Computed values

HSE06 run on InGaAsSb (R3m) finished: theoretical band gap = 0.51 eV
PBE run on MgCuSn2H6 (Amm2) finished: formation energy per atom = 0.27 eV atom⁻¹
PBE run on Cs₂PdI₂F₄ (C2/m), uniaxial [010] strain of -0.5% (remark: doubtful) finished: average electron effective mass = 0.21 m_e
vdW-DF-cx run on Sc2LuAlO6 (P-6m2) finished: hole eff. mass (directional harmonic avg.) = 1.148 m_e
PBE run on HfSn₂SiO₈ (Pm) finished: average electron effective mass = 0.32 m_e
r2SCAN run on Ti₈C₅ (R3̄m), (0001) biaxial strain, ε_∥ = +3%, ε_⊥ = 0 finished: near-Fermi-level density of states (DOS, window half-width ≈ 0.4 eV) = 0.488 states/eV per atom, energy difference ΔE with respect to the unstrained lattice = 30.38 meV atom⁻¹, average in-plane stress (tensile positive) = 12.48 GPa
PBE run on HfZr₂Ti₂N₅ (C2/m), (001) in-plane biaxial strain of +1% finished: cell volume per atom = 11.3 A^3/atom
PBEsol run on CoPdNi₂Ge₄ (Pm) finished: near-Fermi-level density of states (DOS, window half-width ≈ 0.2 eV) = 0.317 states/eV per atom
revPBE run on tantalum monosulfide (Pnma) finished: near-Fermi-level density of states (DOS, window half-width ≈ 0.4 eV) = 0.571 states/eV per atom
PBE run on Ni3Cu3In2 (R-3m) finished: cell volume per atom = 13.7 A^3/atom
PBEsol run on ScAlO3 (C2/m), -1.6% biaxial strain in the (001) plane finished: theoretical band gap = 4.08 eV
MACE-MPA-0 (machine-learned potential) run on Al₃BSb₂As₂ (Pmm2) finished: minimum optical phonon frequency ω_min at the Γ point (imaginary modes negative) = 58.28 cm⁻¹
PBE run on Ti7CN6 (R-3m), +1.2% uniaxial strain along [0001] finished: cell volume per atom = 9.7 A^3/atom
LDA run on cobalt monoaluminide (R3̄m), AFM, alternating (112̄0) planes (remark: doubtful: it includes the strain energy of another functional's geometry) finished: total energy with respect to the ferromagnetically initialised solution = -9.32 meV per Co atom
PBE run on gallium monosulfide, two-dimensional (2D) nanosheet, uniaxially strained in-plane by +1.5%, normal to a shortest lattice vector finished: minimum optical phonon frequency ω_min at the Γ point (imaginary modes negative) = 67.37 cm⁻¹
PBE run on Ga3Al3NP5 (Cm), +3% uniaxial strain along [010] finished: energy difference ΔE with respect to the unstrained lattice = 6.534 meV atom⁻¹, σ (uniaxial, tension positive) = 3.636 GPa
LAK run on rock-salt CsBr (Fm-3m) finished: average electron effective mass = 0.38 m_e
PBE+D3 run on SiS2 (Pa-3) (remark: doubtful: it includes the strain energy of another functional's geometry) finished: energy difference ΔE with respect to the Ibam phase = 469.7 meV atom⁻¹
PBEsol run on Ti2NbMo3 (Cmmm) finished: lattice constant a = 3.168 Å, unit-cell edge length b = 4.572 Å, c = 13.01 Å, D_calc = 8.401 g/cm3, mean nearest-neighbour distance = 2.669 Å, smallest first-neighbour distance of titanium = 2.645 Å
PBE run on MnPdPtNi (Pmmm) finished: ⟨v_F⟩ = 3.537 10⁵ m/s, maximum local spin moment = 3.636 Bohr magnetons
PET-OMat-S (machine-learned potential) run on CoPtCu6 (P-6m2) finished: elastic stiffness c44 = 40.76 GPa
PBEsol run on ZrTiN2 (P-6m2) (remark: without LO-TO splitting) finished: top zone-centre optical mode = 680 cm⁻¹
r2SCAN run on PtCu₆ (R3̄m), (0001) in-plane biaxial strain of -3% finished: lattice constant a = 2.538 Å, c = 44.55 Å, D_calc = 11.55 g/cm3, mean nearest-neighbour distance = 2.527 Å, smallest first-neighbour distance of platinum = 2.538 Å, d_max from Pt to its first coordination shell = 2.700 Å
PBE run on BaCaTi₂O₆ (P4/mmm), (110) in-plane biaxial strain of -0.8% finished: lattice constant a = 3.946 Å, c = 7.826 Å, D_calc = 5.030 g/cm3, mean nearest-neighbour distance = 2.107 Å, smallest first-neighbour distance of titanium = 1.893 Å, d_max from Ti to its first coordination shell = 2.020 Å